First-principles data

Li6CuB4O10 [No. 1], neutral Cu-on-B antisite (site 2 of 4), 42-atom host supercell, chemical potentials taken from the elemental phases by r²SCAN (remark: doubtful: it includes the strain energy of another functional's geometry) -> defect formation energy 6.46 eV
SrCaNI [No. 187], neutral I vacancy (next to 6 Sr), 32-atom host supercell, chemical potentials taken from the elemental phases by MACE-MPA-0 (machine-learned potential) -> defect formation energy 3.09 eV
Ca2RuPt3Si4 [No. 115], neutral Pt vacancy (5-fold site), 30-atom host supercell, chemical potentials taken from the elemental phases by PET-OMAD-S (machine-learned potential) -> defect formation energy 2.87 eV
In7PAs4Sb2 [No. 1], neutral As-on-In antisite (site 4 of 7), 28-atom host supercell, chemical potentials taken from the elemental phases by MACE-MPA-0 (machine-learned potential) -> defect formation energy 1.28 eV
ordered TiTa0.5Nb0.5Co6 [No. 123], neutral Nb-on-Ti antisite, 32-atom host supercell, chemical potentials taken from the elemental phases by r2SCAN+rVV10 (remark: doubtful: the cells may be in different spin or electronic states, so their differences needn't come from the stated change) -> defect formation energy 0.34 eV
Zr6PtIn [No. 200], neutral Pt vacancy, 32-atom host supercell, chemical potentials taken from the elemental phases by HSE (remark: doubtful: it includes the strain energy of another functional's geometry) -> defect formation energy 5.49 eV
ZrTi2TaGe2 [No. 99], neutral Ta vacancy, 24-atom host supercell, chemical potentials taken from the elemental phases by PET-OMat-S (machine-learned potential) -> defect formation energy 2.77 eV
K7TaAs4 [No. 31], neutral K vacancy (16-fold site), 24-atom host supercell, chemical potentials taken from the elemental phases by PET-OMat-S (machine-learned potential) -> defect formation energy 0.74 eV
BaYMnS4 [No. 11], neutral Y-on-Mn antisite, 28-atom host supercell, chemical potentials taken from the elemental phases by r²SCAN -> defect formation energy -2.06 eV
K6Fe2O5 [Cm], neutral K vacancy (4-fold site), 26-atom cell, from the pure elements by HSE (remark: doubtful: a label or description may not fit the structure that was computed) -> defect formation energy 1.13 eV
ZrSnS3Te [No. 156], neutral Li interstitial, 24-atom host supercell, chemical potentials taken from the elemental phases by r²SCAN (remark: doubtful: it includes the strain energy of another functional's geometry) -> defect formation energy -1.59 eV
SnSi6C [No. 1], neutral Si-on-C antisite, 32-atom host supercell, chemical potentials taken from the elemental phases by HSE (remark: doubtful: it includes the strain energy of another functional's geometry) -> defect formation energy -1.12 eV
Ru2NiAgAl6 [No. 38], neutral Ru vacancy (next to 1 Ag, 9 Al and 4 Ru), 30-atom host supercell, chemical potentials taken from the elemental phases by GGA-PBEsol -> defect formation energy 1.91 eV
SnB2TiO6 [No. 148], neutral B vacancy, 40-atom host supercell, chemical potentials taken from the elemental phases by HSE (remark: doubtful: it includes the strain energy of another functional's geometry) -> defect formation energy 5.84 eV
Ba2P7Br [No. 11], neutral P vacancy (site 5 of 5), 40-atom host supercell, chemical potentials taken from the elemental phases by GGA-PBEsol -> defect formation energy 1.60 eV
CaCu3Sn4O12 [No. 204], neutral Cu vacancy, 40-atom host supercell, chemical potentials taken from the elemental phases by LDA (remark: doubtful: it includes the strain energy of another functional's geometry) -> defect formation energy 2.23 eV